Computed values

an O vacancy with added NH near the a-Al<sub>2</sub>O<sub>3</sub>/a-InGaZnO<sub>4</sub> interface (a-InGaZnO<sub>4</sub> side of interface 1, d = 1.5 Å) was studied in TASK (remark: one site in one model; a metastable level in HSE06; the same calculation in HSE06 missed its lab check), where its ε(+2/+1) − E<sub>VBM</sub>, a-InGaZnO<sub>4</sub> equals 1.36 eV.
Within HSE06, O_i near the a-SiO<sub>2</sub>/a-InGaZnO<sub>4</sub> interface (0.4 Å into the amorphous InGaZnO4 from interface 2, bonded to 1 O + 1 Si at charge +1, bonded to 1 Si + 1 Zn at charge -2) (remark: one site in one model; the glass itself may hold the carrier; the defect moves or rebonds away from this site; not converged with the cell's size; this method missed its lab check) is found to have an ε(0/-2) − E<sub>VBM</sub>, a-InGaZnO<sub>4</sub> of 1.76 eV, a trap level (0/-2) below E<sub>C</sub> of a-InGaZnO<sub>4</sub> of 0.87 eV, an ε(0/-2) − E<sub>VBM</sub>, a-SiO<sub>2</sub> of 2.91 eV and a trap level (0/-2) below E<sub>C</sub> of a-SiO<sub>2</sub> of 4.56 eV.